{"formula": "bare Cu(110)", "case": "N atom (in H3N2; bonded to 2 H and N, and to Cu of the surface) of the adsorbed product of the step N2H4 → NHNH2* + H* (N2H4 dissociates at a bond to H), coverage 0.93 per nm²", "xc": "r²SCAN+rVV10", "remark": "the product may have lower forms", "bonded N–H distance [Å]": 1.02, "bond length d(N-N) [Å]": 1.47, "length of the N-Cu bond to the substrate [Å]": 2.16, "vertical distance above the highest heavy atom of the adsorbate-free surface [Å]": 1.8}
{"formula": "tetragonal SnO", "case": "nitrogen–hydrogen complex (N_O–H_i), charge 0, C1 but nearly Cs symmetry", "xc": "PBEsol at r²SCAN's lattice", "d(N–H) at the defect [Å]": 1.038}
{"formula": "fluorinated monoclinic HfO2(001), with 7.6 bridging F per nm²", "case": "N atom (bonded to 2 H and N, and to Hf of the surface; donating an H bond to F; one of 2 alike) of intact adsorbed N2H4, coverage 0.95 per nm²", "xc": "r²SCAN+rVV10", "remark": "one of several forms of this termination; the surface is metastable, as it has a lower form", "bonded N–H distance [Å]": 1.02, "bond length d(N-N) [Å]": 1.44, "length of the N-Hf bond to the substrate [Å]": 2.46, "H-to-acceptor separation in the H bond donated to fluorine [Å]": 2.04, "vertical distance above the highest heavy atom of the adsorbate-free surface [Å]": 0.7}
{"formula": "α-cristobalite SiO2(101) with 4.9 single silanols per nm²", "case": "N atom (in C12H31GaN3; bonded to H, 2 C and Ga; donating an H bond to O) of reacted Ga(NEt2)3 (turned into C12H31GaN3 (with H from the slab, on O)), coverage 0.61 per nm²", "xc": "r²SCAN+rVV10", "remark": "other products may be lower", "bonded N–H distance [Å]": 1.02, "bonded N–C distance [Å]": 1.49, "bonded N–Ga distance [Å]": 2.10, "H-to-acceptor separation in the H bond donated to oxygen [Å]": 2.29, "vertical distance above the highest heavy atom of the adsorbate-free surface [Å]": 2.0}